aqueous oxidation of the Ge-Ge bond of Ge(OH)2-Ge on an edge of a ten-atom cage cut from germanium and capped with H, as on a (100) face (a cluster model of germanium) by H2O2, one-step oxidation, [etchant] = 1 M, 3 extra explicit H2O by r2SCAN-D4/SMD//B3LYP-D4 (remark: this method missed its lab check) -> ΔG_RC relative to isolated reactants (T = 25 °C) 4.0 kJ/mol, Gibbs energy of the transition state relative to the separated reactants (2 Ge-O bonds form, Ge-Ge breaks and O-O breaks, 25 °C) 85.8 kJ/mol, ΔG(separated reactants → product complex) at 25 °C -354.5 kJ/mol
amorphous In-Zn oxide (In:Zn = 1:1), O atom (bonded to 1 In and 2 Zn; 2.74 Å from the defect) at interstitial H (charge +1; as a hydroxyl; nearest metals In at 2.4 Å, Zn at 2.4 Å, In at 2.7 Å, Zn at 2.7 Å and In at 2.7 Å) by r2SCAN meta-GGA (remark: not checked against measurements; a learned potential made the glass; without the cell's charged background, about 0.2 eV higher per unit of positive charge; with the core hole its sign may differ) -> O 1s BE shift (initial state only) vs. mean O BE of the defect-free film -0.36 eV, initial-state ΔBE(O 1s) vs. the same atom without the defect 0.11 eV
decomposition of surface-bound CH₃CH₂I to surface-bound CH₂CH₂I and H on Ir(111) with 2.9 coadsorbed CH₂CHCH₂ per nm², slab area 1.03 × 10⁻¹⁴ cm² per cell by RPBE//rev-vdW-DF2 (remark: not checked against measurements; the layer rearranges into a higher form than its reference, and a lower one may exist) -> reaction energy for separately adsorbed reactants and products 0.67 eV
a-In-Ga-O (cation ratio In:Ga = 3:1), In atom (bonded to 5 O; 2.98 Å from the defect) at an O vacancy with one H 3.6 Å away (charge -1; as H on metal; the missing O was bonded to 3 In and 1 Ga; the metals nearest to the vacant site are Ga at 1.3 Å, In at 1.7 Å, In at 2.6 Å, In at 2.6 Å and In at 3.7 Å) by r2SCAN meta-GGA (remark: not checked against measurements; a learned potential made the glass; metals trap two of the electrons, and in HSE06 such forms are almost never as stable as charge +1; without the cell's charged background, about 0.2 eV higher per unit of positive charge; with the core hole its sign may differ) -> In 1s BE shift (initial state only) vs. mean In BE of the defect-free film -0.24 eV, initial-state ΔBE(In 1s) vs. the same atom without the defect -0.21 eV